Simulation summary

Formula; Symmetry; Functional; Remark; Result
Ca2SiO4; Pbam; mBJ; -; harmonic mean of the directional hole effective masses 2.463 m0
MgGeN2; P3m1; AM05; doubtful: the gap is so narrow that the bands may be inverted; harmonic mean of the directional hole effective masses 0.413 m0
tetragonal ordered ZnSn₀.₅Si₀.₅P₂; I-4, no. 82; r2SCAN+D3(BJ)-ATM; -; harmonic mean of the directional hole effective masses 0.256 m0
monoclinic LaRbKSbSe₄; P2/m, no. 10; r²SCAN; doubtful; harmonic mean of the directional hole effective masses 0.784 m0
cubic ordered Sn₀.₁₂₅Si₀.₈₇₅C; F-43m, no. 216; mBJ; -; harmonic mean of the directional hole effective masses 0.566 m0
tetragonal ordered NaIn₀.₅Ga₀.₅Te₂; I-4, no. 82; GGA-PBEsol; -; "harmonic mean of the directional hole effective masses 0.385 m0; G_H 5.35 GPa; isotropic Young's modulus in the Voigt–Reuss–Hill (VRH) scheme 14.77 GPa; elastic constant C11 40.26 GPa; elastic constant C12 20.13 GPa"
trigonal ordered Mg₀.₅Cd₀.₅Be₂Te₃; P3m1, no. 156; MS0; -; harmonic mean of the directional hole effective masses 0.404 m0
cubic ordered AlP₀.₈₇₅As₀.₁₂₅; F-43m, no. 216; r²SCAN; -; harmonic mean of the directional hole effective masses 0.346 m0